Cl-terminated Si(100)-(2×1) (one Cl per dimer atom), surface Si atom (bonded to Cl and 2 Si, and to S of the adsorbate; 1.9 Å below the adsorbate-free surface's top heavy atom; one of 2 alike) beside adsorbed atomic S, coverage 0.85 per nm²
functional: r2SCAN ΔSCF on r2SCAN+rVV10 geometries
remark: its lab check passed, but had no case like this; a bond of the surface opens
core-level Si 2p3/2 binding energy (from the vacuum level of the adsorbate-free surface, calibrated to one measured line): 106.23 eV
core-level Si 2p3/2 binding-energy shift (relative to the substrate's own line): 1.31 eV
initial-state part of the Si 2p3/2 shift (relative to the substrate's own line): 0.91 eV
final-state (screening) part of the Si 2p3/2 shift (relative to the substrate's own line): 0.40 eV